Computed values

SnGe3Se4 (C2/m), biaxially strained by -1% in the (001) plane; DFT (PBEsol); volume 22 Å³ per atom
CuAu-ordered GaAlN2 (P-4m2); MACE-MPA-0+D3(BJ) (machine-learned potential); volume 11 Å³ per atom
Cs6TiCrO7 (Pc); PBE+U; volume 25 Å³ per atom
Cd3Be3SSe5 (P3m1), biaxially strained by -1.5% in the (0001) plane; DFT (PBE); volume 22 Å³ per atom